Computed values

Compound; Space group; System; Method; Result
(110)-oriented zinc blende GaN surface; #216; 8.1 Å thick film; r2SCAN; surface energy per unit area 2.0 J m⁻²
MgHfN2; I-42d; (110) surface, 8.6 Å film; HSE06@PBE; computed energy gap 2.4 eV
TiPdGe; #157; -; PBE; DOS within ~0.4 eV of E_F 0.632 states/eV per atom
ordered Sn0.25Ge0.25Si0.5O2; #1; -; HSE06@PBE; computed energy gap 4.9 eV